Calculated properties

compound, system, theory, remark, bond length Zr-O [Å], shortest bond length Zr-Cl [Å], longest bond length Zr-Cl [Å], shortest bond length Zr-O (to the surface) [Å], longest bond length Zr-O (to the surface) [Å], height above the adsorbate-free surface's top heavy atom [Å]
α-cristobalite SiO2(101) with 4.9 single silanols per nm², "Zr atom (in Cl2HOZr; bonded to O and 2 Cl, and to 2 O of the surface) of the adsorbed product of the step O-ZrCl3* + H2O → O-ZrCl2(OH)* + HCl (earlier: ZrCl4 binds at O-H and loses Cl as HCl), coverage 0.61 per nm²", r2SCAN+rVV10, the product may have lower forms, 1.92, 2.36, 2.43, 1.95, 2.47, 1.3